Simulation summary

| Compound | System | Theory | Remark | Result |
|---|---|---|---|---|
| bare W(110) surface | reaction [C6H5N]H* + Ta(NtBu)(NMe2)3 → [C6H5N]Ta(NtBu)(NMe2)2* + HNMe2 (Ta(NtBu)(NMe2)3 = (tert-butylimido)tris(dimethylamido)tantalum) at a full inhibitor layer of aniline (bound by aniline → C6H6N* + ½ H2; 2.7 per nm²), less one molecule per cell,, lateral cell area: 1.48 nm² | r2SCAN+rVV10 | not checked against measurements; from a constrained structure, not a true saddle | transition-state energy referenced to the reactants at infinite separation -0.43 eV |
| amorphous HfO2 with 6.7 OH per nm² | reaction [C4H9S]* + HfCpCl3 → Cl* + [C4H9S]Hf(C5H5)Cl2 (HfCpCl3 = trichloro(cyclopentadienyl)hafnium) at a full inhibitor layer of butanethiol (bound by BuSH + OH* → C4H9S* + H2O; 3.3 per nm²), 1.19 nm² cell | rev-vdW-DF2//r2SCAN+rVV10 | not checked against measurements; one patch of a glass that a learned potential made | overall reaction energy, separated reactants to separated products 0.19 eV |
| NH<sub>2</sub>- and H-passivated Si(100)-(2×1) with one of each on every dimer and the NH<sub>2</sub> groups lined up on a single side of the row | reaction Si-H* + RuO4 → Si-(RuO4·H)*, lateral cell area: 1.18 nm² | optB88-vdW//r2SCAN+rVV10 | not checked against measurements | ΔE<sub>rxn</sub> (separated reactants → adsorbed products, surface annealed) -4.01 eV |
| bare Cu(111) surface | reaction C4H7O2* → C4H7O* + O* at a full inhibitor layer of butanoic acid (bound by nPrCOOH → C4H7O2* + ½ H2; 6.1 per nm²), lateral cell area: 1.48 nm² | optB88-vdW//r2SCAN+rVV10 | r2SCAN+rVV10 missed its lab check on layers' densities and losses; the products may lie far above their lowest places | ΔE<sub>rxn</sub> (adsorbed products) 1.86 eV |
| amorphous Al<sub>2</sub>O<sub>3</sub> with a surface F density of 7.2 nm⁻² | reaction F* + HfCl4 → Cl* + HfFCl3 at a full inhibitor layer of (dimethylamino)trimethylsilane (bound by SiMe3(NMe2) → SiMe3(NMe2)*; 0.9 per nm²), 1.11 nm² surface unit cell, gas-phase pressure of 10 Pa | transition-state theory on ωB97M-V//r2SCAN+rVV10 | not checked against measurements; one patch of a glass that a learned potential made; the slab has a lower form; with estimated vibrations | Arrhenius activation energy of the gaseous product's desorption step, 250 °C 1.40 eV; log10 of the desorption rate constant of the gaseous product in s⁻¹ at 250 °C 4.2 |
| bare Ru(0001) surface | reaction [C4H6O2]H* + RuO4 → [C4H6O2]ORuO2(OH)* at a full inhibitor layer of butanoic acid (bound by nPrCOOH → C4H7O2* + ½ H2; 6.3 per nm²), lateral cell area: 1.57 nm² | optB88-vdW//r2SCAN+rVV10 | not checked against measurements; an unconfirmed saddle; the adsorbed precursor is ionized, so this holds only at about one per cell | ΔE‡ (from the adsorbed state) 1.40 eV |
| dried amorphous SiO2, with strained, exposed Si and 1.4 free OH per nm² | reaction Ru(EtCp)2 → RuC14H17* + H* (Ru(EtCp)2 = bis(ethylcyclopentadienyl)ruthenium) at a full inhibitor layer of (dimethylamino)trimethylsilane (bound by SiMe3(NMe2) → SiC3H9* + C2H6N*; 0.7 per nm²), 1.45 nm² cell | optB88-vdW//r2SCAN+rVV10 | not checked against measurements; an unconfirmed saddle; one patch of a glass that a learned potential made; the slab has a lower form | transition-state energy referenced to the reactants at infinite separation 0.80 eV; ΔE‡ (from the adsorbed state) 2.15 eV |
| clean TiN (100) facet | reaction [C4H10O3Si]H* + RuO4 → [C4H10O3Si]ORuO2(OH)* at a full inhibitor layer of butyltrihydroxysilane (bound by Si(nBu)(OH)3 → SiC4H11O3* + ½ H2; 5.6 per nm²), 1.78 nm² surface unit cell, gas-phase pressure of 10 Pa | transition-state theory on optB88-vdW//r2SCAN+rVV10 | not checked against measurements; with estimated vibrations | log10 of the site-normalised net rate (s⁻¹) at 150 °C, parallel reactions not considered -7.6; log10 of the site-normalised net rate (s⁻¹) at 250 °C, parallel reactions not considered -6.3; log10 of the site-normalised net rate (s⁻¹) at 350 °C, parallel reactions not considered -5.3 |
| amorphous Si3N4 with 4.3 NH2 and 4.3 NH per nm², carrying the product of N-H* + MoO2(acac)2 → N-MoO2(acac)* + Hacac | H2 adsorbed, lateral cell area: 2.33 nm² | r2SCAN+rVV10 | one patch of a glass that a learned potential made; the precursor's own reaction is doubtful; the reference surface relaxed to a lower form; the slab has a lower form | dipole moment change per cell upon adsorption (positive end outward = positive) -0.02 e Å; shift in the adsorption energy due to zero-point vibrations 0.05 eV; entropy change on adsorption (harmonic approximation, 250 °C, 1 bar) -65 J/(mol K) |
| bare Mo(110) surface | AlCl3 adsorbed, lateral cell area: 1.12 nm² | r2SCAN+rVV10 | - | molecular adsorption energy, E(surface + molecule) − E(surface) − E(molecule) -2.89 eV |